[DFT-LDA] K2MnI6 (space group Fm-3m) (remark: doubtful: it includes the strain energy of another functional's geometry): formation enthalpy = -1.06 eV/atom
[DFT (PBEsol)] Ca8BiAs3O2 (space group Amm2): formation enthalpy = -1.71 eV/atom
[hybrid DFT (HSE06)] intermetallic ScZrRuFe (space group F-43m) (remark: doubtful: it includes the strain energy of another functional's geometry): formation enthalpy = -0.28 eV/atom
[DFT-LDA] intermetallic AgInSn3 (space group C2/m) (remark: doubtful: it includes the strain energy of another functional's geometry): formation enthalpy = 0.12 eV/atom